WSi [P213]; r2SCAN meta-GGA; electronic DOS at the Fermi energy: 0.52 per eV per atom
FeIn2TeO8 [Cmmm]; r²SCAN+U; calculated bandgap: 0.00 eV
HfCuP2 [P4/nmm]; r2SCAN meta-GGA; DOS(E_F) (with SOC): 0.31 per eV per atom; SOC-corrected cohesive energy: 4.93 eV per atom
Fr3Au4 [Cmcm]; r2SCAN meta-GGA; DOS(E_F) (with SOC): 0.20 per eV per atom
Mg6RhAu2 [P-3m1]; r2SCAN meta-GGA; average partial charge on magnesium by Bader partitioning: 1.47 e; average partial charge on rhodium by Bader partitioning: -2.02 e; average partial charge on gold by Bader partitioning: -3.39 e
Sc2RuGaC [P4/mmm]; r2SCAN meta-GGA (remark: metallic, and in good metals electrons carry most of the heat); B/G: 1.83; longitudinal wave speed c_L: 6.50 km s⁻¹; v_t: 3.65 km s⁻¹; mean sound speed: 4.07 km s⁻¹; θ_D: 482 K; minimum lattice thermal conductivity: 1.2 W/mK
Y3ZrAg2 [P4/mmm]; r2SCAN meta-GGA; modulus of rigidity: 30.4 GPa; modulus of elasticity in tension: 79.0 GPa; Poisson's ratio: 0.30; ρ_calc: 6.30 g/cm3; K: 65.0 GPa; universal anisotropy index (5G_V/G_R + K_V/K_R − 6): 0.17
HfTi2Ni2Pd2As4 [Pm]; r2SCAN meta-GGA; intraband plasma frequency: 1.00 eV; root-mean-square Fermi velocity: 1.98 ×10⁵ m/s; interconnect figure of merit ρλ: 104 ×10⁻¹⁶ Ω m²; plasma frequency along the direction where it is lowest: 0.80 eV; plasma frequency along the direction where it is highest: 1.18 eV; ρ_0λ along the best axis: 79.3 ×10⁻¹⁶ Ω m²
TaRuRhPt [Pmmm]; r2SCAN meta-GGA; modulus of rigidity: 176 GPa; modulus of elasticity in tension: 441 GPa; Poisson's ratio: 0.25; ρ_calc: 16.3 g/cm3; K: 298 GPa; universal anisotropy index (5G_V/G_R + K_V/K_R − 6): 0.38
Cs3Li2UCl9 [P-3m1]; r²SCAN+U; effective mass of conduction electrons within the a–b plane: 9.7 m_e; effective mass of electrons along the crystallographic c axis: 46 m_e
Sr2SiTe2S2 [P2_1/m]; r²SCAN+rVV10; linear pressure coefficient of E_g: -110 meV/GPa; calculated dE_g/d ln V: 4.05 eV; calculated hydrostatic deformation potential of the lowest direct gap (dE/d ln V): 2.43 eV; K: 36.7 GPa
Ti3CTe [Cmcm]; r2SCAN meta-GGA; Ti 3d electron count per atom (filled states): 3.0; normalized first moment of the occupied Ti 3d projected density of states about E_F: -2.22 eV; C 2p electron count per atom (filled states): 3.4; normalized first moment of the occupied C 2p projected density of states about E_F: -3.65 eV; Te 5s electron count per atom (filled states): 1.6; normalized first moment of the occupied Te 5s projected density of states about E_F: -13.33 eV
SrCaZnAsP [Cmc2_1]; r2SCAN meta-GGA; elastic modulus c11: 125 GPa; elastic modulus c12: 39.6 GPa; elastic modulus c13: 26.3 GPa; elastic modulus c22: 95.8 GPa; elastic modulus c23: 34.2 GPa; elastic modulus c33: 67.5 GPa
Mg3Pd4Zn [I4/mmm]; r2SCAN meta-GGA; main component V_zz of the EFG tensor at Pd: 2.09 ×10²¹ V/m²; Pd quadrupolar asymmetry parameter η_Q: 0.23; absolute value of the nuclear quadrupole coupling constant of palladium: 33.3 MHz; frequency of the uppermost Pd NQR line: 9.89 MHz; main component V_zz of the EFG tensor at Zn: 1.02 ×10²¹ V/m²; Zn quadrupolar asymmetry parameter η_Q: 0.00
Ba4InTe5 [I4]; r²SCAN+rVV10; mean Ba Bader volume: 29.6 Å^3; mean In Bader volume: 28.3 Å^3; mean Te Bader volume: 53.3 Å^3
Zr2Ni2Zn3 [C2/m]; r2SCAN meta-GGA; average partial charge on zirconium by Bader partitioning: 1.47 e; average partial charge on nickel by Bader partitioning: -1.04 e; average partial charge on zinc by Bader partitioning: -0.28 e
CaLa3Bi2 [P-4m2]; r²SCAN+rVV10; electronic DOS at the Fermi energy: 0.52 per eV per atom
La8Co3Ni2 [C2/m]; r2SCAN meta-GGA; La 5d electron count per atom (filled states): 2.2; normalized first moment of the occupied La 5d projected density of states about E_F: -1.73 eV; La 4f electron count per atom (filled states): 0.2; normalized first moment of the occupied La 4f projected density of states about E_F: -1.48 eV; Co 3d electron count per atom (filled states): 8.0; normalized first moment of the occupied Co 3d projected density of states about E_F: -1.58 eV
Y3Ir2PdSn3 [P-62m]; r2SCAN meta-GGA; interband imaginary permittivity ε″ at 3 eV: 17; interband imaginary permittivity ε″ at 5 eV: 8.9
RbKLiI3 [C2/m]; r²SCAN+rVV10; average partial charge on rubidium by Bader partitioning: 0.82 e; average partial charge on potassium by Bader partitioning: 0.84 e; average partial charge on lithium by Bader partitioning: 0.91 e; average partial charge on iodine by Bader partitioning: -0.86 e
GdTeCl [P4/nmm]; r²SCAN+rVV10; average spin moment m_s per Gd site including the moments it induces: 7 μ_B
La2Ni3RuSn4 [P-4m2]; r2SCAN meta-GGA; modulus of rigidity: 42.6 GPa; modulus of elasticity in tension: 113 GPa; Poisson's ratio: 0.32; ρ_calc: 8.29 g/cm3; K: 107 GPa; universal anisotropy index (5G_V/G_R + K_V/K_R − 6): 0.38
LiNpSe2 [R-3m]; r2SCAN meta-GGA; basal-plane hole effective mass: 0.77 m_e; m_h* (∥ c): 1.7 m_e
Sr3In2Ge2 [Immm]; r2SCAN meta-GGA; atomic volume: 30.7 A^3/atom
C22H36N4O12 [P-1]; r²SCAN+rVV10; shortest H–O distance: 1.03 Å; shortest H–N distance: 1.05 Å; shortest C–H distance: 1.08 Å; shortest C–O distance: 1.22 Å
Mn2Pd3Pt2 [C2/m]; r2SCAN meta-GGA; modulus of the Mn atomic spin moment with SO coupling: 4.09 μ_B
CaAg2Ge [Cm]; r2SCAN meta-GGA; ratio of absorption cross-section to particle volume for a small sphere suspended in water at wavelengths of 400 to 700 nm: 17 μm²/μm³; ratio of absorption cross-section to particle volume for a small sphere suspended in water at wavelengths of 700 to 1350 nm: 5.9 μm²/μm³
In3AlSb4 [I-42m]; GW (G0W0 from r²SCAN); calculated minimum direct band gap: 0.82 eV; quasi-particle pole strength at the valence band top: 0.75; spectral weight of the quasiparticle peak at the CBM: 0.77; calculated band gap including spin-orbit coupling: 0.60 eV; calculated minimum direct band gap with spin-orbit coupling: 0.60 eV
CaLa2Se4 [Cmcm]; HSE06 hybrid DFT; calculated minimum direct band gap: 2.05 eV; calculated band gap including spin-orbit coupling: 1.87 eV
RbGdSiS4 [Pnma]; r²SCAN+rVV10; shortest Si–S distance: 2.10 Å; shortest Gd–S distance: 2.78 Å; shortest Rb–S distance: 3.25 Å
ZnMnGa4Se8 [P-4]; r²SCAN+rVV10 shifted to the HSE06 gap; index of refraction at 589 nm for light polarized perpendicular to the c-axis: 2.76; RI at 589 nm (along c): 2.75
Mo2Ru5SiB2 [P4/mbm]; r2SCAN meta-GGA; interband imaginary permittivity ε″ at 0.5 eV: 25; interband imaginary permittivity ε″ at 0.75 eV: 19; interband imaginary permittivity ε″ at 1 eV: 28; interband imaginary permittivity ε″ at 1.25 eV: 36; interband imaginary permittivity ε″ at 1.5 eV: 31; interband imaginary permittivity ε″ at 2 eV: 30